Within HSE06, a Pd(Al) center in wurtzite aluminum nitride in P6_3mc (charge -1, spin 1, about Cs symmetry, nucleus: Al with 4 N at 1.84 to 1.90 Å, 3.17 Å from the atom with the most spin, mean of 2 alike) (remark: the isotropic part lacks core polarization) is found to have a smallest-magnitude principal component of A(²⁷Al) of -4.44 MHz, a principal ²⁷Al hyperfine coupling of second-largest magnitude of -5.30 MHz and a largest-magnitude principal component of A(²⁷Al) of -5.80 MHz.

an O vacancy near the interface of SiO2 on 4H-SiC(11-20) (1.2 Å into the amorphous SiO2 from interface 1, total charge 0, reaction: Si-Si + H2 → Si-H + H-Si) was studied in r2SCAN (remark: one path at one site in one model; only H's modes are counted; not checked against measurements), where its zero-point energy contribution to the forward reaction barrier for hydrogen (¹H) equals 0.036 eV, its ZPE correction to E_a,fwd with D in place of H equals 0.026 eV, its ΔZPE of the reverse barrier with hydrogen equals -0.115 eV, its change in reverse barrier height due to zero-point energy, D case equals -0.081 eV, its zero-point vibrational energy (ZPVE) correction to the energy of reaction, with H equals 0.151 eV and its ΔE_ZPE (reaction, D) equals 0.107 eV.

Within PBE0-D3(BJ) on r²SCAN+rVV10 geometries, the reaction Zr-O + NH3 → Zr-NH2 + H-O of one molecule with one Zr-O bond in amorphous Zr2Al2O7 (at one 2.03 Å bond picked for a low transition state and for a low product, with the attacked Zr bonded to 7 O, and the leaving O to 1 Al and 2 Zr at angles of 104° and 129° to the bond) (remark: barely checked against measurements; a learned potential made the glass; other bonds change too; probably about 0.2 eV too low, to judge by coupled cluster on molecules; the search is unsure in glasses with a metal; includes the molecule's move from another atom, where it may react more easily; the attacked bond doesn't fully break) is found to have an E_TS − E(lowest state of the molecule beside the bond) of 1.40 eV.

The ligand transfer Cl* + Sn(acac)2 → acac* + SnCl(acac), which hands acac to a top Zn atom (originally bonded to 4 Cl) on δ-ZnCl2 cut to expose its (100) plane (1.82 nm² supercell) was studied in ωB97M-V//r²SCAN+rVV10 (remark: not checked against measurements; includes a rearrangement after desorption; the product has a lower form), where its ΔE_des of the gaseous product equals 0.02 eV.

Within r²SCAN on r²SCAN+rVV10 geometries, a surface Mo atom (bonded to 2 H and 10 Mo; 0.1 Å above the adsorbate-free surface's top heavy atom) beside reacted SiH3(NMe2) (split into C2H6NSi (on Mo) and 3 × H (on Mo)) on uncovered (110) face of molybdenum (adsorbed at a surface density of 0.89 × 10¹⁴ per cm²) (remark: other products may be lower) is found to have a Bader effective charge of molybdenum in the ground state of 0.26 e and a Bader charge on Mo in the core-hole state, including the charge of the hole of -0.17 e.

Within r²SCAN+rVV10, the reaction Si-O + CH3OH → Si-OCH3 + H-O of one molecule with one Si-O bond in amorphous carbon-doped silicon oxide (SiCOH) with a methyl/Si molar ratio of unity (represented by Si22C22O33H66) (transition state for one representative 1.63 Å bond, attacked Si coordinated to 3 O and 1 C, leaving O coordinated to 2 Si at 130° to that bond) (remark: the glass is a bond-switching model) is found to have a wavenumber of the imaginary mode with the remaining glass immobilised of 448 cm-1, a Si(attacked)–O(leaving) distance of 1.98 angstrom, a Si(attacked)–O(molecule) distance of 1.84 angstrom, an interatomic distance between the reacting molecule's O and the migrating H of 1.10 angstrom and an interatomic distance between the departing O and the migrating H of 1.31 angstrom.

A C atom (bonded to H, O and 2 C; one of 4 alike) of intact adsorbed Zr(OiPr)4 on α-cristobalite SiO2(101) surface with 4.9 single silanol groups per nm² (adsorbed at a surface density of 0.61 × 10¹⁴ per cm²) was studied in HSE06 ΔSCF on r²SCAN+rVV10 geometries (remark: not checked against measurements; at best metastable, as a reacted form is lower), where its core-level C 1s binding-energy shift (relative to C bonded to H, O and 2 C in gaseous Zr(OiPr)4) equals -0.38 eV.

a vacuum-separated ZrO2 (112) slab containing 8 cation planes and constructed from the tetragonal structure (space group P42/nmc) (top and bottom surfaces each with 3 NH3 added per 37 Å², Miller indices of the 3.6 × 3.6 × 5.2 Å cell) was studied in one-shot HSE06 on r²SCAN+rVV10 orbitals and geometries (remark: not checked against measurements; the bare film is only metastable; it may have no barrier to the lower form; some molecules are loosely bound and turn easily; sensitive to the arrangement of H; only metastable), where its ionisation potential shift relative to the clean slab (measured from the bulk valence band maximum, averaged over the two faces) equals -1.59 eV.